Computed values

[N12] Ca2CN2Cl2 [C2/m]: minimum optical phonon frequency ω_min at the Γ point (imaginary modes negative) = 126.1 cm-1, ⟨ε_∞⟩ = 3.237, isotropically averaged refractive index n(λ → ∞) = 1.799
[HSE06] TiNbO4 [I-4m2]: calculated energy band gap = 0.00 eV
[r2SCAN] BaAlCu2 [R3m], on the lattice of BaMgCu2: mean nearest-neighbour (NN) spacing = 2.736 Å, mean bond length between the Al site and its 6 nearest neighbours = 2.557 Å
[SevenNet-0 (machine-learned potential)] Mg3GeO [Pm-3m]: volume = 15.1 Å3/atom
[HSE06] rhombohedral BaTiO3 [R3m]: calculated energy band gap = 3.80 eV; vs experiment: BaTiO3 (P4mm): band gap 3.05 eV (ceramic, 298 K)
[r2SCAN] ScIrSn [F-43m]: density of states within about 0.2 eV of the Fermi energy = 1.067 states/eV per atom, average v_F = 3.523 10⁵ m/s, Hill-averaged shear modulus G_H = 39.83 GPa, aggregate Young's modulus Y (VRH) = 108.2 GPa, elastic modulus C11 = 192.2 GPa, elastic modulus C12 = 94.60 GPa
[MACE-MPA-0 (machine-learned potential)] Ru2Ga3 [I4/mmm], -0.75% uniaxial strain along [100]: volume = 14.2 Å3/atom
[LDA] Cs2SrPbCl6 [Fm-3m]: harmonic mean of the directional hole effective masses = 0.693 m0
[HSE06] B6P2AsSb3 [P3m1]: calculated minimum vertical band gap = 1.468 eV, harmonic mean of the directional hole effective masses = 0.274 m0
[r2SCAN+D3(BJ)] MgRh5 [R32], at 12 GPa: volume = 13.2 Å3/atom
[PBEsol] BaSr3S4 [P4/mmm]: elastic modulus C13 = 18.30 GPa, elastic modulus C33 = 116.7 GPa, elastic modulus C44 = 23.33 GPa, Poisson's ratio (Voigt–Reuss–Hill average) = 0.244, longitudinal wave velocity of the polycrystalline aggregate = 4.872 km/s, transverse acoustic velocity v_T in polycrystalline form = 2.835 km/s
[PET-MAD-S 1.6 (machine-learned potential)] Li2Al2SeTe3 [C2]: bulk modulus B_0 = 31 GPa
[PBEsol] Mg3HgO4 [Pmm2]: bulk modulus B_0 = 123 GPa
[r2SCAN] Ba3La4Se9 [R3]: static relative permittivity = 13.8
[EAM (force field)] CoAuCu [P3m1], +2% biaxial strain in the (11-20) plane: E_strained − E_unstrained = 6.956 meV atom⁻¹, ⟨σ_∥⟩ (tension positive) = 4.107 GPa
[r2SCAN] Ca2InNi2 [Immm]: minimum optical phonon frequency ω_min at the Γ point (imaginary modes negative) = 101.0 cm-1